Relaxed structures from a DFT study of the aqueous cleavage of the Si-N bond of Si(CH3)2(NH2)-NHSiH3 (a cluster model of SiCN) by water; 3 further explicit waters

They can include metastable forms and fragments. Learned potentials proposed many of the starting structures.

The reactants' complex (2 C, 20 H, 2 N, 4 O and 2 Si atoms, singlet), relaxed in B3LYP-D4 in a continuum of water:
30
pbc="F F F"
C 2.028 1.389 1.825
Si 0.394 0.838 1.116
C -0.982 0.983 2.361
N -0.111 1.788 -0.271
N 0.592 -0.799 0.546
Si 1.718 -1.983 1.125
O 1.541 -0.547 -2.257
O -2.193 0.55 -1.554
O -0.843 -0.378 -3.747
O -2.135 -1.918 -0.346
H 2.832 1.328 1.075
H 1.955 2.437 2.162
H 2.322 0.779 2.696
H -1.925 0.588 1.95
H -0.74 0.415 3.274
H -1.147 2.035 2.648
H 0.575 1.862 -1.026
H -0.424 2.735 -0.045
H -0.296 -1.225 0.242
H 1.612 -2.251 2.586
H 1.462 -3.255 0.404
H 3.108 -1.539 0.859
H 0.721 -0.515 -2.798
H 1.22 -0.607 -1.331
H -2.965 1.134 -1.584
H -1.468 1.056 -1.064
H -1.42 -0.042 -3.018
H -1.198 -1.253 -3.965
H -2.249 -1.052 -0.805
H -1.985 -2.557 -1.058

The products' complex (2 C, 20 H, 2 N, 4 O and 2 Si atoms, singlet), relaxed in B3LYP-D4 in a continuum of water:
30
pbc="F F F"
C -2.819 1.688 -0.563
Si -1.095 1 -0.672
C -0.502 0.799 -2.422
N 0.09 1.999 0.147
N 1.076 -2.059 0.053
Si 1.264 -3.004 -1.398
O 1.606 -0.343 3.192
O -1.149 -0.457 0.13
O -1.2 -0.388 2.878
O 2.427 0.59 0.659
H -3.543 1.029 -1.071
H -3.131 1.794 0.489
H -2.87 2.683 -1.034
H -1.179 0.142 -2.992
H 0.508 0.359 -2.45
H -0.464 1.775 -2.934
H -0.163 2.293 1.093
H 0.373 2.837 -0.367
H 0.992 -2.594 0.92
H 1.309 -2.067 -2.544
H 2.492 -3.844 -1.43
H 0.088 -3.9 -1.516
H 3.168 1.213 0.653
H 1.614 1.134 0.436
H 1.769 -1.318 0.204
H 0.627 -0.342 3.102
H 1.933 -0.016 2.325
H -0.345 -1.06 0.066
H -1.264 -0.389 1.892
H -1.611 0.445 3.154

An intermediate (2 C, 20 H, 2 N, 4 O and 2 Si atoms, singlet), relaxed in B3LYP-D4 in a continuum of water:
30
pbc="F F F"
C -1.15 1.445 0.157
Si -0.528 0.032 -0.913
C -1.401 -0.356 -2.534
N 0.413 1.729 -2.133
N 1.144 -0.495 -0.72
Si 1.611 -2.051 -0.118
O 2.225 1.14 1.507
O -1.187 -1.267 0.08
O 0.3 0.86 3.514
O -1.196 -1.297 2.748
H -1.883 2.045 -0.409
H -1.645 1.081 1.069
H -0.334 2.121 0.455
H -0.67 -0.541 -3.339
H -2.027 0.494 -2.851
H -2.051 -1.242 -2.456
H 0.905 1.406 -2.97
H 1.079 2.283 -1.59
H 1.838 -0.075 -1.338
H 1.409 -2.186 1.345
H 3.067 -2.196 -0.391
H 0.919 -3.193 -0.774
H 1.55 1.06 2.219
H 1.841 0.637 0.758
H -1.432 -2.082 -0.379
H -0.311 2.376 -2.454
H -0.303 1.618 3.494
H -1.186 -1.329 1.751
H -0.257 0.087 3.24
H -0.74 -2.104 3.03

A reactant or product on its own (2 C, 9 H, 1 N, 1 O and 1 Si atoms, singlet), relaxed in B3LYP-D4 in a continuum of water:
14
pbc="F F F"
C 0.476 0.721 1.524
Si -0.56 0.353 0.016
C -0.951 -1.468 -0.093
N 0.754 0.515 -1.364
O -1.708 1.369 -0.348
H 1.341 0.04 1.596
H 0.85 1.758 1.507
H -0.129 0.596 2.437
H -1.419 -1.719 -1.06
H -1.657 -1.751 0.706
H -0.044 -2.085 0.025
H 0.359 0.308 -2.289
H 1.56 -0.11 -1.24
H 1.127 1.472 -1.418
